DFT results

[PET-OMat-S (machine-learned potential)] CaPb9Co2 (P6/mmm, no. 191) (remark: without LO-TO splitting): top optical phonon = 163 cm-1
[DFT-r2SCAN] WRe (Cmmm, no. 65), +1% equibiaxial strain in (100) (remark: without LO-TO splitting): top optical phonon = 189 cm-1
[DFT-PBEsol] YSc2N3 (I4/mmm), +0.8% biaxial strain in the (001) plane (remark: without LO-TO splitting): top optical phonon = 590 cm-1
[DFT-PBEsol] TiGeO4 (Cmmm), -0.5% biaxial strain in the (010) plane (remark: without LO-TO splitting): top optical phonon = 808 cm-1